Calculations on Mn<sub>3</sub>Co<sub>3</sub>Ni<sub>2</sub> intermetallic (Immm) (+1% biaxial strain in the (100) plane) with r²SCAN yield a N(E) within ~0.2 eV of E<sub>F</sub> of 1.057 states/eV per atom, an electron spin polarization in an energy window around E<sub>F</sub> of 6.81 % and a max. atomic spin moment m<sub>s</sub> of 3.178 μB.